Simulation summary

| Compound | Symmetry | System | Functional | Remark | Result |
|---|---|---|---|---|---|
| Co2Cu2Al | No. 139 | - | r2SCAN | doubtful: it relaxed to a cell whose proportions differ from the given one's by over 8% | density of electronic states g(E) within roughly 0.2 eV on either side of the Fermi level 0.316 states/eV per atom; spin polarization around the Fermi energy 0.05 %; G_VRH 56.96 GPa; isotropic Young's modulus in the Voigt–Reuss–Hill (VRH) scheme 152.7 GPa; C11 231.5 GPa; C12 107.8 GPa |
| LaNiO3 | No. 15 | - | r2SCAN | doubtful | density of electronic states g(E) within roughly 0.2 eV on either side of the Fermi level 0.115 states/eV per atom; spin polarization around the Fermi energy 99.99 %; maximum site-projected spin moment 1.008 μB |
| GdHg | - | slab model of the (110) surface, around 13 Å in thickness | PBEsol | - | density of electronic states g(E) within roughly 0.2 eV on either side of the Fermi level 1.488 states/eV per atom; spin polarization around the Fermi energy -12.81 %; maximum site-projected spin moment 7.207 μB |
| Ta2WMo6 | - | slab model of the (100) surface, with a thickness of about 12 Å, orientation given in the ordered crystal's own axes | HISS+SOC | - | density of electronic states g(E) within roughly 0.2 eV on either side of the Fermi level 0.430 states/eV per atom |
| La3ZnN | No. 167 | - | HSE06 | - | density of electronic states g(E) within roughly 0.2 eV on either side of the Fermi level 0.261 states/eV per atom |
| V2Mo | - | (110) film, about 11 Å thick, with Si for the outermost V | HSE12s | - | density of electronic states g(E) within roughly 0.2 eV on either side of the Fermi level 0.496 states/eV per atom |
| Ce2Si7 | No. 65 | (110)-oriented surface, film 22.8 angstroms in thickness | HSE06 | - | density of electronic states g(E) within roughly 0.2 eV on either side of the Fermi level 0.476 states/eV per atom |
| NiAs-type IrSn | P63/mmc | (010) surface, 10.3 Å film | SOGGA | - | density of electronic states g(E) within roughly 0.2 eV on either side of the Fermi level 0.432 states/eV per atom |
| TiCu2Ga | Fm-3m | (110) surface, 8.4 Å film | PBEsol | - | density of electronic states g(E) within roughly 0.2 eV on either side of the Fermi level 0.593 states/eV per atom |
| NbWS2Se2 | C2/m | sheet, 1 layer | optB88-vdW | - | density of electronic states g(E) within roughly 0.2 eV on either side of the Fermi level 0.534 states/eV per atom |
| Sc3Co2Pd | No. 123 | - | PBEsol | - | density of electronic states g(E) within roughly 0.2 eV on either side of the Fermi level 0.579 states/eV per atom; spin polarization around the Fermi energy 9.15 %; maximum site-projected spin moment 0.403 μB |
| ZrTiGe | No. 139 | (001)-oriented surface, film 22.3 angstroms in thickness | HSE06 | - | density of electronic states g(E) within roughly 0.2 eV on either side of the Fermi level 0.753 states/eV per atom |